LDA gives TiNbAl2 in P3m1, #156 an electronic DOS in a window of about ±0.4 eV centered on the Fermi energy of 0.867 states/eV per atom.

LDA (VWN) gives CuO in P4/nmm, #129 an electronic DOS in a window of about ±0.4 eV centered on the Fermi energy of 0.486 states/eV per atom.

GGA-PBEsol predicts that Ni3GeSi2 in P2_1/m, #11 ((001) biaxial strain, ε∥ = +2%, ε⊥ = 0) has an electronic DOS in a window of about ±0.4 eV centered on the Fermi energy of 0.320 states/eV per atom, an E(ε) − E(0) of 10.94 meV atom⁻¹ and an avg. in-plane stress (+ = tension) of 7.055 GPa.

r²SCAN predicts that RuMn3Te8 in R-3, #148 has an electronic DOS in a window of about ±0.4 eV centered on the Fermi energy of 0.580 states/eV per atom, a degree of spin polarisation around EF of -7.63 % and a maximum local spin moment of 3.291 μB.

LDA predicts that GeBiSbTe4 in C2/m (-0.5% biaxial strain in the (010) plane) (remark: doubtful: the average over energy may be far from the value at the Fermi level itself, and can even change the other way) has an electronic DOS in a window of about ±0.4 eV centered on the Fermi energy of 0.440 states/eV per atom.

r²SCAN predicts that FeNiB2 in P2_1/c, #14 has an electronic DOS in a window of about ±0.4 eV centered on the Fermi energy of 0.453 states/eV per atom, a degree of spin polarisation around EF of -10.72 % and a maximum local spin moment of 1.745 μB.

GGA-PBEsol predicts that Fe8PtNi3 in P-3m1, #164 has an electronic DOS in a window of about ±0.4 eV centered on the Fermi energy of 1.131 states/eV per atom, a degree of spin polarisation around EF of -46.35 % and a maximum local spin moment of 2.627 μB.

LDA gives Ga3Al3N4Sb2 in P3m1, #156 (at 4 GPa) (remark: doubtful: the average over energy may be far from the value at the Fermi level itself, and can even change the other way) an electronic DOS in a window of about ±0.4 eV centered on the Fermi energy of 0.221 states/eV per atom.

GGA-PBEsol predicts that Ga5SbP2As4 in R3, #146 has an electronic DOS in a window of about ±0.4 eV centered on the Fermi energy of 0.194 states/eV per atom.

GGA-PBE gives LiSr2InSb2 in Pmn2_1, #31 (under +1.5% shear between [010] and [001]) an electronic DOS in a window of about ±0.4 eV centered on the Fermi energy of 0.306 states/eV per atom, an E(ε) − E(0) of 0.301 meV atom⁻¹ and a shear stress τ of 0.208 GPa.

PBE+D3(BJ) predicts that HfMo2ReS8 in P3m1, #156 has an electronic DOS in a window of about ±0.4 eV centered on the Fermi energy of 0.265 states/eV per atom, a degree of spin polarisation around EF of 14.52 % and a maximum local spin moment of 0.397 μB.

GGA-PBE predicts that Ti7CN6 in R-3m, #166 has an electronic DOS in a window of about ±0.4 eV centered on the Fermi energy of 0.403 states/eV per atom.